Computed values

pristine Ru(0001), reaction [C6H17N2Si]* + HfI4 → I* + [C6H17N2Si]HfI3* at a full inhibitor layer of bis(dimethylamino)dimethylsilane (bound by SiMe2(NMe2)2 → SiC6H17N2* + ½ H2; 1.9 per nm²), lateral cell area: 1.57 nm² by optB88-vdW//r²SCAN+rVV10 (remark: not checked against measurements) => adsorbed-product state energy with respect to the isolated reactants -1.22 eV